Simulation summary

formula  symmetry  system  theory  remark  substitution energy E_sub [eV]
PdHfSi  No. 62  Sn_Si defect, 1 in 8  MACE-MPA-0 (machine-learned potential)  -  1.46
PtCo3Si4  No. 146  Zn_Co defect, 1 in 12  PBEsol  -  2.65
Sb4SeSTe4  P1  Bi substituting for Te (site 1 of 4), 1 in 12  RPBE  doubtful: it includes the strain energy of another functional's geometry  0.57
cubic zinc sulphide  -  Br_S defect, 1 in 16  MACE-MPA-0 (machine-learned potential)  -  0.36
lanthanum copper oxyselenide  No. 129  As_Se defect, 1 in 8  PBEsol  doubtful: it includes the strain energy of another functional's geometry  1.15
ordered SnS1.25Se0.75  No. 1  Sb_Se defect (site 1 of 3), 1 in 6  rev-vdW-DF2  doubtful: it includes the strain energy of another functional's geometry  1.34
zinc-blende indium(III) phosphide  -  Se_P defect, 1 in 16  PET-OMat-S+D3(BJ) (machine-learned potential)  -  -0.51
scheelite hafnium germanate  -  Al_Ge defect, 1 in 4  PBE  -  -1.40
MnMgSeTe  No. 6  Bi_Mn defect, 1 in 8  PET-OMat-S (machine-learned potential)  -  0.58
ordered Sn0.125Si0.875  No. 146  Ga_Sn defect, 1 in 4  r²SCAN  -  -0.24
ordered Mg0.4Zn0.6O  No. 8  Fe_Zn defect (site 3 of 3), 1 in 9  PBEsol  -  1.54
SnZrSe3Te  No. 156  Bi_Sn defect, 1 in 4  rev-vdW-DF2  doubtful: it includes the strain energy of another functional's geometry  0.51
Re2C  No. 194  Ag_Re defect, 1 in 16  LDA  doubtful: it includes the strain energy of another functional's geometry  4.49
BiThSe  No. 129  Lu_Th defect, 1 in 8  PBEsol  doubtful  0.10
rock-salt lead(II) selenide  No. 225  In_Pb defect, 1 in 16  PET-OMat-S (machine-learned potential)  -  0.42
full-Heusler AlFe2Ta  -  Au_Fe defect, 1 in 16  SevenNet-l3i5+D3(BJ) (machine-learned potential)  -  1.26
AlBN2  No. 156  Ge_Al defect, 1 in 9  r²SCAN  doubtful: it includes the strain energy of another functional's geometry  5.85
LaCu2  P6/mmm  Y substituting for La, 1 in 12  RPBE  doubtful: it includes the strain energy of another functional's geometry  -0.08
WMoSTe3  P3m1  Sc substituting for Mo, 1 in 4  LDA  doubtful: it includes the strain energy of another functional's geometry  -0.22
Ba3HfTi2O9  Pmm2  Cl substituting for O (site 5 of 6), 1 in 18  r²SCAN  doubtful  4.35
NdLaH6  No. 166  Sr_Nd defect, 1 in 4  LDA  -  0.85
TiZrBa2O6  No. 225  Pb_Ba defect, 1 in 8  PET-MAD-S 1.6 (machine-learned potential)  -  4.56
GaInAl2P3As  No. 8  Mg_Al defect (next to 2 As and 2 P), 1 in 12  LDA  doubtful: it includes the strain energy of another functional's geometry  1.19
MgBrI  -  Te_I defect in a sheet, 1 in 12  PBEsol  -  2.36
ordered Ta0.5Nb0.5C  No. 166  W_Ta defect, 1 in 8  PET-OMat-S (machine-learned potential)  -  1.76
ordered PtS0.25Se1.75  No. 6  In_Pt defect (site 3 of 3), 1 in 8  r²SCAN+rVV10  -  -0.09
C15 W2Hf  -  Sc_Hf defect, 1 in 8  PET-OMat-S (machine-learned potential)  -  0.54
ordered Hf0.25Zr0.75N  No. 221  C_N defect (next to 6 Zr), 1 in 32  PBEsol  doubtful  1.93
ZnMg5O6  No. 65  Cu_Mg defect (site 3 of 3), 1 in 20  PW91  doubtful: it includes the strain energy of another functional's geometry  5.11
HfSiO4  I41/amd  N substituting for O, 1 in 24  PBE  -  5.26
TiMo2NbS8  P3m1  Fe substituting for Mo (site 2 of 2), 1 in 6  SevenNet-l3i5 (machine-learned potential)  doubtful: it includes the strain energy of another functional's geometry  1.67
cesium hexaiodotellurate  No. 225  Se_Te defect, 1 in 4  r²SCAN  -  1.03